DFT results

When Si-site Au (Au_{Si}) in 4H-SiC (space group P6_3mc) (4H polytype, charge 0, spin 3/2, on the hexagonal site of Si, about C3v symmetry, nucleus: C with 4 Si at 1.87 to 1.89 Å, 4.8 Å from the atom with the most spin, mean of 3 alike) is calculated with r2SCAN on HSE06 geometries, the N↑ − N↓ in the atom's Voronoi cell is 0.028 electrons.

When the aqueous cleavage of the Si-Si bond of SiF3-SiH2PH2 (a cluster model of phosphorus-doped silicon) by HF2⁻ (3 further explicit waters, etchant at 1 mol/L, associative path) is calculated with r2SCAN-D4/SMD//B3LYP-D4 (remark: this method missed its lab check; in ωB97M-V/SMD it lies below a neighboring minimum, so is no barrier from that side), the Gibbs free energy of the fourth transition state (2 H transfers) relative to the separated reactants at 25 °C is 2.6 kJ/mol.

We ran HSE06 on r2SCAN geometries on a Ga atom (neighbours O at 1.80, 1.84, 1.87 and 1.90 Å; nearest metal In at 3.04 Å; 4.0 Å from the defect) at an O vacancy with one H 2.3 Å away (charge 0; as H on metal; the missing O was bonded to 2 In and 1 Ga; the metals nearest to the vacant site are Ga at 1.6 Å, In at 1.9 Å, In at 3.3 Å, In at 3.4 Å and Ga at 3.6 Å) in a-In–Ga–Zn–O with cation ratio In:Ga:Zn = 2:3:1 (remark: a learned potential made the glass; this form is never the stable one in HSE06) and found that its s contribution to the local spin moment in the PAW sphere is 0.002 electrons, its p spin population ρp inside the atom's PAW sphere is 0.002 electrons and its spin-up minus spin-down d occupation in the atom's PAW sphere is 0.001 electrons.

When an O atom (of a hydroxyl; neighbours Zn at 2.06 Å (which has 4 O), In at 2.28 Å (6 O), In at 2.32 Å (5 O); H at 0.969 Å; 0.97 Å from the defect) at interstitial H (charge -1; as a hydroxyl; nearest metals Zn at 2.4 Å, In at 2.6 Å, In at 2.7 Å, In at 3.0 Å and In at 3.3 Å) in a-In–Ga–Zn–O with cation ratio In:Ga:Zn = 4:1:1 is calculated with r2SCAN meta-GGA (remark: not checked against measurements; a learned potential made the glass; metals trap two of the electrons, and in HSE06 such forms are almost never as stable as charge +1; includes a lasting rearrangement of the glass; without the cell's charged background, about 0.2 eV higher per unit of positive charge; with the core hole its sign may differ), the initial-state contribution to the O 1s binding energy shift from the average over O atoms in the defect-free film is 1.10 eV and the O 1s binding energy shift in the initial-state approximation, relative to the same atom without the defect is 0.99 eV.

We ran HSE06 hybrid DFT on the Zr–La complex (Zr_{Hf}–La_{Hf}) in monoclinic HfO2 (space group P2_1/c) (net spin moment: 2 μB for charge +1, 1 μB for charge 0) (remark: such values missed their lab check) and found that its effective phonon energy at charge +1, +1/0 configuration coordinate is 33 meV, its Franck–Condon energy EFC in final charge state 0, from the ground-state geometry of initial charge state +1 is 1.49 eV, its Huang–Rhys factor on the q = 0 potential energy surface, starting from the q = +1 structure is 38, its effective phonon energy at charge 0, +1/0 configuration coordinate is 35 meV and its emission linewidth at 0 K for electron capture by the +1 charge state is 0.66 eV.

When a Ga atom (bonded to 1 O at 1.87 Å and 3 N at 1.92 to 2.07 Å; 2.7 Å from the defect's centre; 1.6 Å into the GaN from the interface) at an N vacancy with added 2 H (charge +1; 0.3 Å into the amorphous SiO2 from the interface) in a stack of SiO2/GaN(1-100) is calculated with HSE06 hybrid DFT (remark: one small model of the interface; atoms move off their sites; a lower structure may be missing), the q_Ga (IAO, ground state) is 0.94 e.

We ran rev-vdW-DF2 on SiH3SiHSiH3 at the Si-terminated (111) surface of CoSi2 precovered by 3.4 acac per nm² (1.49 nm² cell, acac: acetylacetonate) (remark: the surface itself rearranges; the layer rearranges into a higher form than its reference, and a lower one may exist; the layer has a lower arrangement that the search missed) and found that its closest Si(ads)–Co(surf) contact is 2.27 Å, its d_min(Si_ads-Si_surf) is 2.60 Å, its largest Si-H bond length inside the adsorbate is 1.52 Å and its intramolecular Si–Si bond length of the adsorbed species is 2.36 Å.

When the reaction cyclo[C(CH2CH3)CH2CH2CHCH]* → EtCpH* + H* on Al-terminated Ni2Al3(10-11) (EtCpH: 1-ethylcyclopentadiene) is calculated with r2SCAN+rVV10//rev-vdW-DF2 (remark: not checked against measurements), the reaction energy relative to isolated adsorbed species, without coadsorbate interactions is -0.03 eV.

We ran r2SCAN meta-GGA on Pd migration by the interstitial mechanism in Ta (space group Im-3m) and found that its Q_Bader(Pd), lowest-energy state is -1.48 e, its magnetic moment of the palladium atom in the minimum-energy configuration is 0 μ_B, its relaxation volume in the lowest-energy state is 23.8 Å3 and its nearest palladium-tantalum separation in the lowest-energy state is 2.33 Å.

We ran r2SCAN meta-GGA on an In atom (bonded to 6 O; 3.64 Å from the defect) at interstitial H (charge +1; as a hydroxyl; nearest metals Ga at 2.4 Å, Zn at 2.6 Å, In at 2.7 Å, Ga at 3.2 Å and Zn at 3.3 Å) in InGaZnO4 in a low-density amorphous state at 4.75 g/cm³ (remark: not checked against measurements; a learned potential made the glass; includes a lasting rearrangement of the glass; without the cell's charged background, about 0.2 eV higher per unit of positive charge; with the core hole its sign may differ) and found that its initial-state contribution to the In 1s binding energy shift from the average over In atoms in the defect-free film is 0.16 eV and its In 1s binding energy shift in the initial-state approximation, relative to the same atom without the defect is 0.09 eV.

When an O atom (neighbours Ga at 1.81 Å (which has 4 O), In at 2.08 Å (6 O)) in a-In–Ga–Zn–O with cation ratio In:Ga:Zn = 2:1:1 (melt-quench model no. 8, without defects, 1 eV smearing, energy calibration from the experimental ZnO peak position) is calculated with LAK with a full core hole on r2SCAN geometries (remark: not checked against measurements; a learned potential made the glass), the peak absorption cross section at the oxygen K edge (1st peak out of 3) is 0.99 Mb, the σ_abs at O K-edge peak 2 of 3 is 0.81 Mb and the σ_peak (O K-edge XAS, peak 3 of 3) is 0.49 Mb.

We ran PBE0-D3(BJ)/SMD//B3LYP-D4 on the aqueous scission of the gallium–nitrogen bond in Ga(OH)F(H2O)-NHGa(OH)2(H2O) (a molecular model for GaN) by HF in the presence of H3O⁺ (extra explicit H2O: 3, etchant: 1 mol/L, preassociated, pathway: metal binds incoming ligand first) (remark: this method missed its lab check; includes the metal's uptake of water; the metal may hold too few waters; forms with a further bridge, which can be much lower, were left out) and found that its Gibbs free energy of association of the separated reactants into the reactant complex at 25 °C is -38.1 kJ/mol, its Gibbs energy with respect to the infinitely separated reactants of the intermediate with the bond intact and a new group other than water coordinated to the metal at 25 °C is -53.9 kJ/mol, its Gibbs energy of the Ga–N cleavage/H-transfer transition state TS2 at 25 °C relative to the reactants at infinite separation is 28.6 kJ/mol and its Gibbs free energy of the product complex relative to the separated reactants at 25 °C is -76.1 kJ/mol.

When the surface step AlH2(N(CH3)2)* → AlH(N(CH3)2)* + H* on the Al-terminated NiAl(100) surface is calculated with RPBE//rev-vdW-DF2 (remark: this method puts whole depositions too far uphill), the reaction energy relative to isolated adsorbed species, without coadsorbate interactions is 0.03 eV.

We ran r2SCAN molecular dynamics on the recoil ejection of H from the surface of initially bare W(110), then modified (added H: 21.2 per nm²) (kick along the outward normal to the H atom, which has 2 H-W bonds to the surface and is outermost, 0.85 nm² cell at 0 K, one trajectory after a recoil of 2.985 eV) and found that its m(H) within the atomic spheres at t = 2.34 fs is 0.00 μ_B, its m(H) within the atomic spheres at t = 5.26 fs is 0.00 μ_B, its m(H) within the atomic spheres at t = 9.69 fs is 0.30 μ_B, its m(H) within the atomic spheres at t = 16.59 fs is 0.36 μ_B and its m(H) within the atomic spheres at t = 24.11 fs is 0.38 μ_B.

When the gas-phase oxidative addition of Cl2 to the Rh amidinate Rh(Me-amd)(CO)2 to give Rh(Me-amd)Cl2(CO)2 (Me-amd: N,N'-dimethylacetamidinate) is calculated with r2SCAN-D4//ωB97X-D3(BJ) (remark: the same calculation in ωB97M-V missed its lab check on transition metals' reaction enthalpies; a species has a lower, rearranged form; the path may end in a higher isomer of the product), the 298 K reaction enthalpy is -221.9 kJ/mol.

When the reaction AsH3(g) → AsH2* + H* (dissociative adsorption; AsH2 goes to the Al rest atom and H to the Al adatom) at an adatom and the nearest rest atom (bare Al and bare Al) on clean AlN(0001) (2×2) Al-adatom surface (simulation cell of area 1.00 nm²) is calculated with rev-vdW-DF2//r2SCAN+rVV10 (remark: r2SCAN+rVV10 missed its lab check on barriers; one fragment hasn't reached its own site), the E_act (adsorbed reactants → TS) is 0.46 eV and the energy of the activated complex with the isolated reactants taken as zero is -0.56 eV.

We ran optB88-vdW//rev-vdW-DF2 on the surface reaction CH2CH(CH2)O(ads) + O(ads) → CH2CH(CH)O(ads) + OH(ads) on Rh(100) (remark: the same calculation in rev-vdW-DF2 missed its lab check) and found that its activation energy Ea (reference: reactants adsorbed separately) is 1.13 eV.

We ran ωB97M-V//r2SCAN+rVV10 on the reaction Cu* + Cl* + HI(g) → CuI* + HCl(g) at a top Cu atom (originally bonded to 3 Cl) on CuCl(110) (1.60 nm² cell) (remark: not checked against measurements; the whole slab distorted, so it may not be the real surface) and found that its reaction energy of the ligand uptake step is -0.56 eV.

When AlAs (F-43m) with Zn on 6.25% of the Al sites (1.4×10²¹ cm⁻³) (periodic array of neutral dopants, at the undoped r2SCAN lattice, no spin-orbit coupling) is calculated with r2SCAN meta-GGA (remark: the same calculation in HSE06 missed its lab check), the hole Drude effective mass is 0.571 mₑ and the unscreened plasma energy ħω_p is 1.82 eV.

We ran RPBE//rev-vdW-DF2 on the reaction Cu(acac)2(g) + H2(g) → Cu(s) + 2 Hacac(g) (Hacac: acetylacetone (enol), acac: acetylacetonate) (remark: this method missed its lab check, putting depositions too far uphill) and found that its electronic energy change of the reaction, ΔE is -1.18 eV, its Gibbs free energy change at 200 °C for gaseous reactants and products each at 1 bar is -1.22 eV, its Gibbs free energy change at 300 °C for gaseous reactants and products each at 1 bar is -1.26 eV and its Gibbs free energy change at 400 °C for gaseous reactants and products each at 1 bar is -1.28 eV.

We ran r2SCAN meta-GGA on P on N's site next to a vacancy of Ga in wurtzite GaN (space group P63mc) (net spin 1 μB at charge 0 and 0 μB at charge -1) (remark: the same atoms are lower as another defect; it has rearranged away from the named sites; one charge would lose its carrier to a band; this method missed its lab check) and found that its acceptor level (0/-) above Ev is 2.69 eV and its acceptor level (0/-) below Ec is -0.33 eV.

When an Al atom (bonded to 1 O at 1.86 Å and 7 Ti at 2.79 to 3.07 Å; bonded to the added O; in the electrode's outer plane) at interstitial O (1.9 Å into the monoclinic HfO2(001) from the electrode's outer plane) in a stack of monoclinic HfO2(001) between Ti3AlC(001) electrodes is calculated with LAK ΔSCF on r2SCAN geometries (remark: atoms' shifts narrowly missed their lab check; one small model of the interface; the stack's own moments are left out; the frozen core made Al's shifts 12% off in test molecules), the Al 2p core-level shift (CLS) referenced to the same atom in the defect-free cell is 0.65 eV.

When the reaction Si-O + HCl → Si-Cl + H-O of one molecule with one Si-O bond in non-crystalline MgSiO3 (empty site before the molecule arrives, a chosen 1.62 Å Si–O bond whose attacked Si is bonded to 4 O and whose leaving O is bonded to 1 Si and 2 Mg at 97° and 129° to it) is calculated with r2SCAN+rVV10 (remark: a learned potential made the glass), the partial charge of the attacked silicon from Bader analysis is 3.21 e and the net Bader charge on the departing O is -1.64 e.

When Mg-doped t-HfO2 (P42/nmc) with 3.12% cation substitution, 1.56% charge-compensating and 3.12% uncompensated O vacancies per O site (zero stress, one Hf31MgO61 special quasirandom structure (SQS)) is calculated with r2SCAN meta-GGA (remark: not checked against measurements; the tetragonal cell is distorted, and is tetragonal only on average; the cell is held, and may deform if free; the atoms moved further after the cell was relaxed, which leaves some stress), the direction-averaged optical permittivity is 4.95.

When the reactant complex of the gas-phase oxidative addition CuCp + H2O → CuHCp(OH) (spin singlet) is calculated with PBE0-D3(BJ)//ωB97X-D3(BJ) (remark: not checked against measurements), the enthalpy change from the free reactants at 298 K is -78.2 kJ/mol.

We ran LAK on r2SCAN geometries on an O atom (bonded to 1 Ga and 2 Zn; 3.25 Å from the defect) at an O vacancy (charge +2; the missing O was bonded to 3 Ga; nearest metals Ga at 1.8 Å, Ga at 1.8 Å, Ga at 2.3 Å, Zn at 3.3 Å and Zn at 3.4 Å) in amorphous Ga-Zn oxide (Ga:Zn = 1:1) (remark: such values missed their lab check; a learned potential made the glass; includes a lasting rearrangement of the glass) and found that its electric quadrupole coupling constant C_Q of the O-17 nucleus is 5.04 MHz.

When La-site W (W_{La}) in rhombohedral LaAlO3 (space group R-3c) is calculated with HSE06 hybrid DFT, the 300 K emission peak width (FWHM) for capture of a VBM hole by the 0 charge state is 0.63 eV.

When an O atom (bonded to 3 Ga; 3.43 Å from the defect) (the higher in coupling of 2 such) at interstitial H (charge -1; as H on metal; nearest metals Ga at 1.7 Å, Ga at 1.8 Å, Ga at 2.6 Å, Ga at 2.9 Å and Ga at 3.2 Å) in amorphous Ga2O3 (a-Ga2O3) is calculated with HSE06 on r2SCAN geometries (remark: such values missed their lab check; a learned potential made the glass; usually not the lowest form at this charge), the electric quadrupole coupling constant C_Q of the O-17 nucleus is 5.16 MHz.

We ran ωB97M-V/SMD//B3LYP-D4 on the second transition state in the aqueous cleavage of the Si-Si bond of Si(SiH3)(OH)2-SiH3 (a cluster model of silicon) by HF2⁻ (1 further explicit water, etchant at 1 mol/L, associative path; at this point: Si-Si breaks) and found that its bond order (Wiberg) of the Si–Si linkage to the departing fragment is 0.20, its IAO charge on the central Si atom is 1.52 e and its net atomic charge of the leaving Si from IAO population analysis is -0.23 e.

We ran r2SCAN+rVV10 on rev-vdW-DF2 geometries on an ordered monolayer of the carboxylic acid C13H23F3O2 (R-COOH → RCOO* + ½ H2, R = 12,12,12-trifluorododecyl) on pristine (111) facet of Au (remark: not checked against measurements; without the herringbone reconstruction; a small difference, which magnifies errors) and found that its ΔE per added molecule (3.43 → 3.92 molecules/nm², ΔE < 0 favorable) is -0.7 eV and its ΔE per added molecule (3.92 → 4.58 molecules/nm², ΔE < 0 favorable) is -1.3 eV.

We ran r2SCAN meta-GGA on interstitial Rh in amorphous AlN (q = +1, ensemble mean over amorphous models, lowest-energy site in each) (remark: this method missed its lab check; a learned potential made the glass) and found that its d_min(Rh–X), X = any neighbouring atom is 2.05 Å.

We ran TASK on r2SCAN+rVV10 geometries on a shorted capacitor with O-ended RuO2(100) electrodes on both sides of monoclinic (P21/c) HfO2 (001) (8 cation planes thick, clamped to the polar phase's lattice, twofold axis a along the polar phase's long axis, rutile RuO2 strained to fit the film, single domain) (remark: the same calculation in HSE06 missed its lab check; an electrode reconstructed; an interface reacted) and found that its mean electron SBH of the two contacts is 3.70 eV and its average p-type Schottky barrier height of the two interfaces is 1.79 eV.